Simulation summary

Formula; Case; Functional; Remark; Result
loss of one Cl atom from adsorbed SiHCl to the surface, forming SiH* and Cl*, on Si-terminated WSi2(112) in the tetragonal phase; -; harmonic transition-state theory on optB88-vdW//rev-vdW-DF2; "the same calculation in rev-vdW-DF2 missed its lab check on barriers; a lower minimum than the products' lies just after the saddle"; log10 of the reverse reaction rate per site in s⁻¹ at unit coverages and 300 °C 7.4
the reaction Al(CH3)Cl2* → Al(CH3)Cl* + Cl* on Mo(110); -; harmonic transition-state theory on optB88-vdW//rev-vdW-DF2; "the same calculation in rev-vdW-DF2 missed its lab check on barriers; a pose with a barely broken bond is lower; no saddle, as the path falls straight to the products; a reactant or product has no intact minimum; further bonds break past the saddle"; log10 of the reverse reaction rate per site in s⁻¹ at unit coverages and 300 °C 12.8
surface reaction HCl(ads) → Cl(ads) + H(ads) on tetragonal MoSi2(112) (Si-terminated, N precoverage 9.7 nm⁻²); 1.24 nm² of surface per periodic cell; harmonic transition-state theory on optB88-vdW//rev-vdW-DF2; "the same calculation in rev-vdW-DF2 missed its lab check on clean surfaces' barriers; the surface itself rearranges; the layer rearranges into a lower form than its reference; the layer has a lower arrangement that the search missed; the barrier may be too high, as the path starts above the reactants' lowest state; may include a further rebuilding of the surface"; log10 of the reverse reaction rate per site in s⁻¹ at unit coverages and 300 °C -10.0
reaction Ru(EtCp)(dmpd)* → Ru(dmpd)* + (EtCp)* on Ru(0001); dmpd: 2,4-dimethylpentadienyl; harmonic transition-state theory on rev-vdW-DF2; "this method missed its lab check on barriers; a lower path, on which other bonds change too, may exist; DFT didn't follow the whole path; the saddle is mainly another motion than the bond's breaking"; "log10 of the reverse reaction rate per site in s⁻¹ at unit coverages and 300 °C -17.1; log₁₀ of the surface reaction probability per collision from the gas phase at 300 °C -0.1"
surface decomposition of AlBrCl* to AlBr* + Cl* on the Al termination of Al3Ta(110); -; harmonic transition-state theory on RPBE//rev-vdW-DF2; the surface itself rearranges; log10 of the reverse reaction rate per site in s⁻¹ at unit coverages and 300 °C 12.7
Al(N(CH3)2)3(ad) + Ti(CH3)Cl3(ad) → Al(N(CH3)2)3Cl(ad) + Ti(CH3)Cl2(ad) on γ-TiAl(110) (Al-terminated); -; harmonic transition-state theory on r²SCAN+rVV10//rev-vdW-DF2; "the same calculation in rev-vdW-DF2 missed its lab check on barriers; the energy of spin polarization is rev-vdW-DF2's; the slab's lower magnetic state isn't used"; log10 of the reverse reaction rate per site in s⁻¹ at unit coverages and 300 °C 6.4
reaction Co(CH3C(CH2)CH3)(tmeda)Cl* → Co(tmeda)Cl* + CH3C(CH2)CH3* on Al/Co-terminated CoAl(110); tmeda: tetramethylethylenediamine; harmonic transition-state theory on RPBE//rev-vdW-DF2; "the barrier may be far too high, as the path may not begin at the reactant's lowest pose; no saddle, as the path falls straight to the products; further bonds break past the saddle"; log10 of the reverse reaction rate per site in s⁻¹ at unit coverages and 300 °C -0.3
the reaction Rh(Me-amd)(CO)2* + O* → Rh(CH3NC(CH3)NCH2)(CO)2* + OH* on Rh(111); Me-amd: N,N'-dimethylacetamidinate; harmonic transition-state theory on RPBE//rev-vdW-DF2; "a bond is so stretched that an adsorbate may be little more than its pieces; a ligand is bound by another atom than usual"; log10 of the reverse reaction rate per site in s⁻¹ at unit coverages and 300 °C 5.6
surface reaction SiHCH2CHCH2_ads → SiCH2CHCH2_ads + H_ads on NiSi(111), Ni/Si termination; -; harmonic transition-state theory on r²SCAN+rVV10//rev-vdW-DF2; "the same calculation in rev-vdW-DF2 missed its lab check on barriers; a pose that displaces a surface atom is lower; the saddle is mainly another motion than the bond's breaking"; log10 of the reverse reaction rate per site in s⁻¹ at unit coverages and 300 °C 3.7
β-Mo2N(001) surface reaction MoO2(NH)Br2(ad) + H(ad) → MoO2(NH)Br(ad) + HBr(ad) (Mo/N termination); -; harmonic transition-state theory on rev-vdW-DF2; "this method missed its lab check on barriers; the program warned about an electronic state; close to its periodic image, so may depend on the cell's size; only an estimate, as no saddle converged"; log10 of the reverse reaction rate per site in s⁻¹ at unit coverages and 300 °C 7.0
the reaction SiCl3OC(CH3)(CHC(CH3)(O))* → acac* + SiCl3* on Si-terminated PtSi(011) (axes b < a < c); acac: acetylacetonate; harmonic transition-state theory on rev-vdW-DF2; "this method missed its lab check on barriers; only an estimate, as no saddle converged"; "log10 of the reverse reaction rate per site in s⁻¹ at unit coverages and 300 °C -0.7; log₁₀ of the surface reaction probability per collision from the gas phase at 300 °C 0.0"
CHNH_ads → HCN_ads + H_ads on aluminum-terminated theta-phase CuAl2(001); -; harmonic transition-state theory on RPBE//rev-vdW-DF2; the surface itself rearranges; log10 of the reverse reaction rate per site in s⁻¹ at unit coverages and 300 °C 4.4
surface reaction IrF6(ads) + BH2(ads) → IrF5(ads) + BH2F(ads) on Ir(211); -; harmonic transition-state theory on rev-vdW-DF2; "this method missed its lab check on barriers; a bond is so stretched that an adsorbate may be little more than its pieces; DFT didn't follow the whole path; further bonds break past the saddle"; log10 of the reverse reaction rate per site in s⁻¹ at unit coverages and 300 °C -4.1
the reaction CH2C(CH)C(CH2)CH2* → CH2C(CH2)C(CH)CH* + H* on Ru/Si-terminated CsCl-type RuSi(110); -; harmonic transition-state theory on RPBE//rev-vdW-DF2; the surface itself rearranges; log10 of the reverse reaction rate per site in s⁻¹ at unit coverages and 300 °C 5.4
reaction TiCp2* → Ti(Cp)* + (Cp)* on Si-terminated C54-TiSi2(111); -; harmonic transition-state theory on optB88-vdW//rev-vdW-DF2; "the same calculation in rev-vdW-DF2 missed its lab check on barriers; the surface itself rearranges; DFT didn't follow the whole path"; log10 of the reverse reaction rate per site in s⁻¹ at unit coverages and 300 °C -1.5
formation of IrCl2* and SiClI3* from IrCl3* and SiI3* on the Si-terminated (011) facet of IrSi (unit cell with b < a < c); -; harmonic transition-state theory on rev-vdW-DF2; "this method missed its lab check on barriers; a lower path, on which other bonds change too, may exist; the barrier may be far too high, as the path may not begin at the reactant's lowest pose; further bonds break past the saddle"; log10 of the reverse reaction rate per site in s⁻¹ at unit coverages and 300 °C 10.1